With r2SCAN meta-GGA, we obtain for the oxygen-oxygen pair (O(i)–O(i)) in bixbyite indium(III) oxide (space group Ia-3) (charge -2, C1 symmetry, atom: the defect's O nearest to In, with 4 In and 6 O as neighbours) a highest local vibrational mode (LVM) frequency with only this atom allowed to move of 549 1/cm, a single-atom vibrational frequency along the axis of intermediate stiffness with all other atoms frozen of 535 1/cm and an Einstein-oscillator wavenumber ν̃_E for one atom vibrating along its axis of smallest force constant in an otherwise rigid lattice of 446 1/cm. Calculations on the band of the Si-O stretch of OH bonded to Hf and Si (one mode per cell) at the reacting site after the step O-HfCl3* + MeOH → O-HfCl2(OMe)* + HCl (earlier: HfCl4 binds at O-H and loses Cl as HCl) on α-cristobalite SiO2(101) with 4.9 single silanols per nm² (1.6 nm² cell) with GGA-PBEsol (remark: such values missed their lab check in r2SCAN+rVV10; the product may have lower forms) yield a wave number (harmonic) of 816 1/cm. With PBEsol on rescaled RPBE geometries, we obtain for F bound to a monovacancy in cobalt (space group P6_3/mmc) (ferromagnetic phase, 9 Co in the first shell of F, counting vacancy creation, F2 gas as the fluorine source) (remark: not checked against measurements) a heat of solution without zero-point correction of 0.93 eV and a solution energy including RPBE zero-point energy of 0.93 eV. Calculations on hcp Ru (21-31) twin boundary, Cr segregant (1 solute atom per 0.93 nm²) with GGA-PBEsol (remark: only its sign in r2SCAN was checked against measurements) yield a Rice-Wang change in work of separation per solute atom, solute left in its as-cleaved position (negative if embrittling) of 0.40 eV. Calculations on the gas-phase dissociative electron attachment e⁻ + GeMe2(OMe)2 → GeMe(OMe)2 + CH3⁻ with CCSD(T)//ωB97X-D3(BJ) (remark: not checked against measurements) yield a minimum energy thermochemically required for the reaction at 0 K of 3.47 eV. With r2SCAN+rVV10, we obtain for the band of the wag of NH2 bonded to Al and Hf (mixed with the bend of NH bonded to three Al; one mode per cell) at the reacting site after the step N-H* + N-Hf(NH2)3* → (N)2Hf(NH2)2* + NH3 (earlier: HfCl4 binds at N-H and loses Cl as HCl, then NH3 replaces the grafted group's Cl with NH2, releasing HCl (three times)) on NH2/H-terminated AlN(10-10) (one NH2 on each surface Al, one H on each surface N) (cell area 0.9 nm²) (remark: not checked against measurements; the product may have lower forms) an IR intensity per cell with the field normal to the surface of 10 km/mol. Calculations on adsorbed atomic H on Al-terminated Al3Ti(110) precovered with 10.0 × 10¹⁴ Cl atoms/cm² (surface cell area 1.4 nm²) with rev-vdW-DF2 (remark: this method missed its lab check on clean surfaces; the surface itself rearranges; an adsorbed state may be short-lived; the layer has a lower arrangement that the search missed; may include a further rebuilding of the surface) yield a reaction energy of formation from gaseous H2 of -0.43 eV and an adsorption energy penalty vs. the clean surface (positive = weaker binding) of -0.28 eV. Calculations on Br_Se-doped wurtzite CdSe (P63mc, 6.25% of Se sites, 1.1×10²¹ cm⁻³) (periodic doping, neutral charge state, lattice vectors held at pristine r2SCAN+rVV10 values, SOC off) with TASK on r2SCAN geometries (remark: not checked against measurements) yield a number of delocalised electrons contributed per dopant of 1. Calculations on randomly placed S atoms on Ir sites in Ir (space group Fm-3m) (2.9 per 100 lattice sites, atoms at rest, averaged over directions) with r2SCAN + Kubo-Greenwood on PBEsol geometries (remark: not fully relaxed) yield a residual electrical resistivity of 14.4 μΩ cm and a concentration-normalised residual resistivity of the defects of 5.0 μΩ cm per % of sites. With r2SCAN meta-GGA, we obtain for silver in an interstitial position (Ag(i)) in B20 ruthenium monosilicide (remark: the guest may have taken a host atom's site) a Bader charge of the Ag atom in charge state +1 of -0.28 e. With PBEsol ΔSCF on r2SCAN geometries, we obtain for Se on Zn's site in zinc-blende ZnSe (space group F-43m) (charge 0, atom: Zn with 4 Se at 2.37 to 2.49 Å, 4.7 Å from the defect) (remark: such values missed their lab check, which had only other elements) a ΔBE(Zn 2p) vs. defect-free bulk of -0.23 eV. Calculations on a Si dangling bond backed by two C and one N near the nitrided SiO2/4H-SiC(11-20) interface (0.6 Å into the 4H-SiC from interface 1, total charge 0, reaction: Si• + H2O → Si-OH + H) with HSE06 hybrid DFT (remark: one path at one site in one model; the bonds that change differ from those named; not checked against measurements) yield a barrier height for the reverse reaction of 0.90 eV.